Calculated properties

Pd5In (space group P-62m), on the lattice of Ag5In by AM05 => near-Fermi-level density of states (DOS, window half-width ≈ 0.2 eV) 0.949 states/eV per atom
NbAl$_5$ (space group #8) by r2SCAN => near-Fermi-level density of states (DOS, window half-width ≈ 0.2 eV) 0.352 states/eV per atom, unscreened plasma energy averaged over polarisation directions 5.632 eV, direction-averaged ρλ 12.62 10⁻¹⁶ Ω m²
Hf$_2$InN (space group #166) by rVV10 => near-Fermi-level density of states (DOS, window half-width ≈ 0.2 eV) 0.383 states/eV per atom, average Fermi velocity 4.615 10⁵ m/s
TaMo$_2$Pt (space group #40) by OFR2 => near-Fermi-level density of states (DOS, window half-width ≈ 0.2 eV) 1.054 states/eV per atom
MoNiSi$_2$ (space group #129) by WC => near-Fermi-level density of states (DOS, window half-width ≈ 0.2 eV) 0.231 states/eV per atom
TiAuIn$_2$ (space group #123), -3.6% strain applied along the [001] axis by WC => near-Fermi-level density of states (DOS, window half-width ≈ 0.2 eV) 0.538 states/eV per atom, average Fermi velocity 4.230 10⁵ m/s
Sc$_3$Ni$_2$Ga (space group #123) by AM05+SOC => near-Fermi-level density of states (DOS, window half-width ≈ 0.2 eV) 0.676 states/eV per atom
YHfN2 (space group R-3m) by r2SCAN => near-Fermi-level density of states (DOS, window half-width ≈ 0.2 eV) 0.214 states/eV per atom, average Fermi velocity 9.152 10⁵ m/s